Computed values

Ag2F (P-3m1), N substituting for F, 1 in 9 / WC (remark: doubtful) / density of states N(E) averaged over approximately E_F ± 0.4 eV 0.196 states/eV per atom
WHfSe2Te2 (P-6m2), Bi substituting for Te, 1 in 8 / rev-vdW-DF2 (remark: doubtful: the cells may differ in a second way, such as a distortion that only some of them made, so their differences needn't come from the stated change) / density of states N(E) averaged over approximately E_F ± 0.4 eV 0.449 states/eV per atom
GeSb₂Se₂Te₂ (R3̄m) / optB88-vdW / density of states N(E) averaged over approximately E_F ± 0.4 eV 0.273 states/eV per atom
ZrTa₄C₅ (R3̄m), neutral missing C atom (v_C) (site 3 of 3), calculated in a cell of 40 atoms / r2SCAN / density of states N(E) averaged over approximately E_F ± 0.4 eV 0.293 states/eV per atom
FeCuIr₄Se₈ (F4̄3m), neutral missing Se atom (v_Se) (next to 1 Fe and 3 Ir), calculated in a cell of 28 atoms / LDA (remark: not the ground state) / density of states N(E) averaged over approximately E_F ± 0.4 eV 0.567 states/eV per atom / spin polarization around the Fermi energy -30.07 % / net spin magnetic moment per cell 7.876 μB / maximum spin magnetic moment on a single atom 3.296 μB
Ti₂CoNiSi₈ (Cmmm), neutral Ni self-interstitial (Niᵢ), calculated in a cell of 24 atoms / PBEsol / density of states N(E) averaged over approximately E_F ± 0.4 eV 0.367 states/eV per atom
Ca₃ZnCu₂O₆ (P2/m) / PBEsol / density of states N(E) averaged over approximately E_F ± 0.4 eV 0.142 states/eV per atom
ordered Ba₀.₅Ca₀.₅Si₂ (C222₁) / WC / density of states N(E) averaged over approximately E_F ± 0.4 eV 0.233 states/eV per atom
C15 ScIr₂ (Fd3̄m), Gd substituting for Sc (Gd_Sc), 1 in every 8 substituted / PBEsol / density of states N(E) averaged over approximately E_F ± 0.4 eV 0.768 states/eV per atom / spin polarization around the Fermi energy -0.42 % / net spin magnetic moment per cell 7.029 μB / maximum spin magnetic moment on a single atom 6.782 μB
InAl₂N₂P (P3m1), neutral missing N atom (v_N) (next to 3 Al and 1 In), calculated in a cell of 24 atoms / LDA / density of states N(E) averaged over approximately E_F ± 0.4 eV 0.168 states/eV per atom
TiNb2TaSi4 (Pmm2), neutral Ti-on-Nb antisite (next to 6 Si and 4 Ti), 32-atom cell / optB88-vdW / density of states N(E) averaged over approximately E_F ± 0.4 eV 0.537 states/eV per atom
MgCu2-type ZrV₂, neutral Zr-on-vanadium antisite defect (Zr_V), calculated in a cell of 24 atoms / LAK / density of states N(E) averaged over approximately E_F ± 0.4 eV 1.653 states/eV per atom
CoNiSi₄ (C2/m) / PBE / density of states N(E) averaged over approximately E_F ± 0.4 eV 0.197 states/eV per atom
AlB2-type YB2 (P6/mmm), neutral O interstitial, 24-atom cell / PBE / density of states N(E) averaged over approximately E_F ± 0.4 eV 0.286 states/eV per atom
TaWSSe₃ (Pm), As substituting for Se (As_Se) (site 5 of 6), 16.7% As substitution / PBE+D3(BJ) / density of states N(E) averaged over approximately E_F ± 0.4 eV 0.391 states/eV per atom
W₂CTa (R3̄m) / PBEsol / density of states N(E) averaged over approximately E_F ± 0.4 eV 0.583 states/eV per atom